First-principles data

one Ir atom on free-standing graphene with a single C vacancy, at 2% biaxial tension | RPBE on r2SCAN+rVV10 geometries (remark: the same calculation in r2SCAN+rVV10 missed its lab check; the saddle is unconfirmed) | transition-state energy relative to the isolated atom, for passage through the sheet -6.08 eV | energy difference between the penetration transition state and an adatom on the pristine sheet, positive if the transition state is higher -5.31 eV
Zr(NEtMe)4 adsorbed on amorphous InGaZnO4 with 6.9 OH per nm², coverage 0.43 per nm², intact | HSE06-D3//r2SCAN+rVV10 (remark: not checked against measurements; one small patch, and a learned potential made the glass; the surface is metastable, as it has a lower form; at best metastable, as a reacted form is lower in r2SCAN+rVV10) | E_slab+ads − E_slab − E_ads,free -2.22 eV